DFT results

Crystal, Case, Theory, Remark, (2+/+) charge transition level below the CBM [eV], (+/0) charge transition level below the CBM [eV], (2+/+) charge transition level above the VBM [eV], (+/0) charge transition level above the VBM [eV]
self-trapped holes (a peroxide at charge +2) in amorphous InGaZnO4 of low density (5.53 g/cm³), "on atoms within a few Å of an O site at the top of the valence band, originally bonded to Ga at 1.84 Å, Zn at 1.87 Å, Zn at 1.91 Å", DD-PBE0, "a learned potential made the glass; not checked against measurements, and a related check on crystals missed; a single hole may be bound too weakly; one site in one model", 1.99, 2.42, 1.73, 1.31